compound	space group	system	theory	result	lab value
Cu2Sb-type MnAlGe	P4/nmm, no. 129	-1% [100] uniaxial strain	DFT-PBEsol	lattice constant c 5.834 Å; density 5.966 g/cm³; mean distance to the nearest neighbour 2.499 Å; shortest distance from Ge to its first shell of neighbours 2.489 Å; longest distance from Ge to its first shell of neighbours 2.718 Å; mean transverse strain 0.357 %	unstrained MnAlGe (Cu2Sb type, P4/nmm): c = 5.93 Å; unstrained MnAlGe (tetragonal, P4/nmm): density = 5.65 g/cm³
Zr2GaB	R-3m, no. 166	biaxially strained by +1% in the (11-20) plane	DFT (r2SCAN)	lattice constant c 20.57 Å; density 6.082 g/cm³; mean distance to the nearest neighbour 2.527 Å; shortest distance from Zr to its first shell of neighbours 2.404 Å; longest distance from Zr to its first shell of neighbours 2.426 Å; strain normal to the (11-20) plane -0.647 %	-